Relaxed structures from a DFT study of the aqueous cleavage of the Ti-O bond of TiF3-OTi(OH)3 (a cluster model of TiO2) by F⁻; 3 further explicit waters

They can include metastable forms and fragments. Learned potentials proposed many of the starting structures.

An intermediate (4 F, 9 H, 7 O and 2 Ti atoms, charge -1, singlet), relaxed in B3LYP-D4 in a continuum of water:
22
pbc="F F F"
O 0.713 1.653 -2.483
Ti 1.371 0.374 -1.311
O 2.899 1.202 -0.677
O 2.186 -0.727 -2.551
O 0.234 0.942 0.17
Ti -0.99 0.596 1.365
F -0.275 1.359 2.906
F -2.146 -0.431 0.224
F -0.233 -1.095 1.908
F -2.122 2.06 1.136
O -0.459 -0.92 -1.779
O 1.668 -1.345 0.086
O -2.738 -0.068 2.976
H 0.181 2.381 -2.127
H 2.822 1.998 -0.129
H 1.978 -1.654 -2.74
H -1.188 -0.779 -1.129
H -0.834 -0.717 -2.649
H 0.993 -1.374 0.809
H 1.662 -2.221 -0.33
H -2.373 -0.524 3.751
H -3.345 -0.711 2.575

An intermediate (4 F, 9 H, 7 O and 2 Ti atoms, charge -1, singlet), relaxed in B3LYP-D4 in a continuum of water:
22
pbc="F F F"
O 0.857 2.189 -1.097
Ti -0.934 1.321 -0.315
O -1.986 1.761 -1.503
O -0.948 2.621 1.046
O -0.046 -0.39 -0.875
Ti 1.648 -1.065 0.102
F 0.95 0.134 1.369
F 3.05 -1.663 1.138
F 2.019 -2.073 -1.403
F 0.59 -2.506 0.798
O 2.667 0.402 -0.618
O -2.057 -2.477 0.843
O -2.208 0.138 0.887
H 1.094 3.054 -0.727
H -1.554 3.374 0.978
H -0.176 -0.693 -1.786
H 3.275 0.207 -1.348
H -2.402 -2.85 0.018
H -2.173 -0.869 0.848
H -1.076 -2.582 0.788
H 1.658 1.581 -0.966
H -2.251 0.386 1.824

The products' complex (4 F, 9 H, 7 O and 2 Ti atoms, charge -1, singlet), relaxed in B3LYP-D4 in a continuum of water:
22
pbc="F F F"
O 1.524 -1.259 -0.825
Ti 1.433 0.334 -1.694
O 0.774 1.781 -0.685
O 3.215 0.785 -1.66
O 1.293 0.283 -3.551
Ti -1.443 -0.689 2.091
F -2.412 0.584 3.017
F -0.374 -1.007 3.57
F -2.072 0.072 0.463
F -0.322 -1.798 1.041
O 0.103 0.931 1.791
O -2.684 -2.017 2.296
O -0.782 0.002 -1.827
H 0.848 -1.501 -0.148
H 1.41 2.488 -0.492
H 3.584 1.545 -2.138
H 0.418 0.196 -3.958
H 0.32 1.232 0.867
H -3.496 -1.893 2.814
H 0.952 0.744 2.218
H -1.268 0.036 -0.965
H -1.021 -0.85 -2.224

The reactants' complex (4 F, 9 H, 7 O and 2 Ti atoms, charge -1, singlet), relaxed in B3LYP-D4 in a continuum of water:
22
pbc="F F F"
O -2.737 -2.615 -0.994
Ti -1.805 -1.24 -0.23
O -2.661 0.386 -0.524
O -1.638 -1.427 1.512
O -0.133 -1.153 -0.989
Ti 1.468 -0.351 -0.949
F 2.366 -1.481 0.207
F 1.044 1.235 -1.802
F 2.183 -1.114 -2.46
F 0.272 -0.625 2.774
O 3.471 0.748 -0.804
O 1.028 0.734 0.797
O -1.058 2.396 0.439
H -3.208 -3.299 -0.491
H -3.075 0.571 -1.383
H -0.821 -1.104 2.099
H 3.402 1.714 -0.877
H 3.975 0.585 0.009
H 0.295 1.399 0.683
H 0.778 0.184 1.615
H -1.711 1.738 0.096
H -1.434 2.718 1.271

The reactants' complex (4 F, 9 H, 7 O and 2 Ti atoms, charge -1, singlet), relaxed in B3LYP-D4 in a continuum of water:
22
pbc="F F F"
O 1.569 2.187 0.801
Ti 0.41 1.184 1.773
O 1.514 0.772 3.185
O -0.924 1.962 2.811
O 0.121 -0.534 1.081
Ti -0.32 -1.63 -0.231
F 1.173 -2.717 -0.329
F -1.317 -2.847 0.706
F -1.798 -0.667 -0.861
F 0.792 1.994 -1.688
O 0.743 -0.512 -1.726
O -1.049 1.804 0.103
O -0.894 -2.896 -2.077
H 1.43 2.221 -0.186
H 1.197 0.363 4.006
H -1.62 2.433 2.326
H 1.657 -0.809 -1.849
H 0.766 0.51 -1.722
H -1.586 1.033 -0.166
H -0.465 1.971 -0.689
H -1.233 -2.39 -2.832
H -0.167 -3.433 -2.433
